Within HISS, a V_O complex with 2 N replacing 2 neighboring O, near the a-Al2O3/a-SiO2 interface (1.2 Å into the amorphous Al2O3 from interface 1) (remark: one site in one model; includes a wider rearrangement of the stack; an unsure charge correction; the same calculation in HSE06 missed its lab check) is found to have a trap energy E_T − E_V for the 0/-1 transition, with respect to the a-Al2O3 valence band of 4.49 eV and a trap energy E_T − E_V for the -1/-2 transition, with respect to the a-Al2O3 valence band of 5.05 eV.

an N vacancy near the interface of Al2O3 on Al0.25Ga0.75N(0001) (3.5 Å into the Al0.25Ga0.75N from interface 2, the N face, (000-1), of Al0.25Ga0.75N against Al2O3, at a site bonded to 4 Ga) was studied in hybrid DFT (HSE06) (remark: one site in one model; a metastable level; this method missed its lab check), where its trap energy E_T − E_V for the +1/0 transition, with respect to the a-Al2O3 valence band equals 4.40 eV, its E_C − E_t (+1/0, a-Al2O3) equals 1.04 eV, its ε(0/-1) − E_VBM, Al0.25Ga0.75N equals 3.32 eV, its conduction band minimum of Al0.25Ga0.75N minus the (0/-1) charge transition level equals 0.40 eV, its trap energy E_T − E_V for the 0/-1 transition, with respect to the a-Al2O3 valence band equals 4.36 eV and its E_C − E_t (0/-1, a-Al2O3) equals 1.08 eV.